DFT results

TaNbN2 (P3m1); PBEsol+DMFT; max. long-lived d moment (PM state): 0.054 μB; largest instantaneous d-electron local moment: 1.573 μB
ordered InSe0.625S0.375 (Cm); MACE-MPA-0+D3(BJ) (machine-learned potential); bulk modulus B_0: 32 GPa
Ba2SrWO6 (C2/m), (010) facet, 6.0 Å film; rMS-RPBEl; ionisation energy: 4.19 eV
Ga5Al2As4Sb3 (Cm), substitutional tellurium impurity at the arsenic site (TeAs) (site 4 of 4), 1 in 12; r2SCAN+D3(BJ)-ATM; calculated occupied-unoccupied gap: 0.000 eV
Mg2ZnS2Se (Cmc2_1), (110) facet, 18.0 Å film; SCAN+rVV10; conduction band minimum below the vacuum level: 3.29 eV
WC-type ruthenium monoboride, (11-20) facet, 5.7 Å film; SevenNet-0 (machine-learned potential); γ_surf: 2.59 J/m^2
CrCo5Ga4 (P4/mmm), (101) facet, 8.3 Å film; hybrid DFT (HSE06); density of electronic states g(E) within roughly 0.2 eV on either side of the Fermi level: 0.269 states/eV per atom; spin polarisation in the vicinity of the Fermi level: 13.43 %; highest spin magnetic moment among all atomic sites: 2.698 μB
TaNb15C8 (Cm); DFT (r2SCAN); lattice constant a: 9.949 Å; b: 6.188 Å; c-axis lattice parameter: 10.96 Å
Pt2Sn3 (R-3c), (10-11) facet, 5.6 Å film; PET-OMat-S (machine-learned potential); γ_surf: 0.63 J/m^2
Nb3SBr7 (P3m1), sheet, 1 layer; rVV10; cleaving energy: 0.36 J/m^2
Mg3CdZn2Se6 (Cm), neutral Mg vacancy (site 1 of 3), 36-atom cell, from the pure elements; r2SCAN+D3(BJ)-ATM; energy of formation: 5.51 eV
rock-salt lead(II) telluride (Fm-3m), neutral tellurium vacancy (VTe), 32-atom cell, Te-rich; DFT (PBEsol) (remark: doubtful); energy of formation: 2.12 eV
Zr2Pd9Zn (P4/mmm), Ta substituting for Zr, 1 in 4; DFT-LDA (remark: doubtful: it includes the strain energy of another functional's geometry); substitution energy E_sub: 1.12 eV
Ti5Sn3 (P6_3/mcm), substitutional lead impurity at the titanium site (PbTi) (8-fold site), 1 in 20; TM (remark: doubtful: it includes the strain energy of another functional's geometry); substitution energy E_sub: 3.11 eV
Cr7Ge (Im-3m), far pair; DFT (r2SCAN) (remark: doubtful: the reference from which the result counts may be unsound); pairwise interaction energy ΔE_int (positive = repulsive): 4.380 eV
WMoSiGe3 (Amm2), neutral antisite silicon on the tungsten sublattice (SiW), 36-atom cell, from the pure elements; BEEF-vdW (remark: doubtful: it includes the strain energy of another functional's geometry); energy of formation: 3.90 eV
AlIn4GaSe6 (Cm); r2SCAN+D3(BJ); cell volume per atom: 27.9 Å³ per atom
Ta2NbW5 (I4/mmm), (100) facet, 6.8 Å film; DFT (PBEsol); γ_surf: 3.38 J/m^2
Bi3PS3 (P2_1/m), (010) facet, 4.1 Å film; DFT (PBEsol); γ_surf: 0.30 J/m^2
In4AsPSb2 (I-4); GAM; cell volume per atom: 33.2 Å³ per atom
PtAg3 (Pm-3m), (311) facet, 4.8 Å film; hybrid DFT (HSE06) (remark: doubtful: it includes the strain energy of another functional's geometry); γ_surf: 1.10 J/m^2
BaGa2Ge2 (P-3m1); r2SCAN+D3(BJ) (remark: doubtful: it includes the strain energy of another functional's geometry); formation energy: -0.39 eV atom⁻¹
VSn2S2Se4 (Cm), sheet, 2 layers; r2SCAN+D3(BJ); density of electronic states g(E) within roughly 0.2 eV on either side of the Fermi level: 0.247 states/eV per atom; spin polarisation in the vicinity of the Fermi level: 77.94 %; highest spin magnetic moment among all atomic sites: 1.286 μB
NbMoCr3C2 (Cm); DFT-LDA; density of electronic states g(E) within roughly 0.4 eV on either side of the Fermi level: 0.700 states/eV per atom
Ni6Zn2Ge, (10-10) film, about 12 Å thick (on the ordered crystal's own axes), with Au for the outermost Ni; hybrid DFT (HSE06); calculated electronic band gap: 0.00 eV
In4N3As (Pmm2), substitutional germanium impurity at the indium site (GeIn) (next to 2 N), 1 in 16; r2SCAN+SOC (remark: doubtful: it includes the strain energy of another functional's geometry); substitution energy E_sub: 0.53 eV
Cd2Zn2SSe3 (P3m1), substitutional arsenic impurity at the selenium site (AsSe) (next to 4 Zn), 1 in 12; hybrid DFT (HSE06); calculated occupied-unoccupied gap: 0.000 eV
Ca3Pd2Au, (110) film, about 7 Å thick, with Ag for the outermost Au; DFT (PBEsol); work function: 3.19 eV
CaPtGe (P31m), neutral antisite calcium on the platinum sublattice (CaPt) (next to 6 Ca and 3 Ge), 27-atom cell, from the pure elements; TM (remark: doubtful: it includes the strain energy of another functional's geometry); energy of formation: 2.82 eV
YRhNiB2C (I-4m2), (100) surface, 3.6 Å film; DFT (PBEsol); γ_surf: 2.34 J/m^2
MoVPt2Se8 (P2); r2SCAN+rVV10 (remark: doubtful); density of electronic states g(E) within roughly 0.4 eV on either side of the Fermi level: 0.304 states/eV per atom; spin polarisation in the vicinity of the Fermi level: -27.55 %; highest spin magnetic moment among all atomic sites: 1.533 μB
Ba2PdPH (P2_1/m), (100) facet, 13.0 Å film; DFT (PBEsol); ionisation energy: 1.72 eV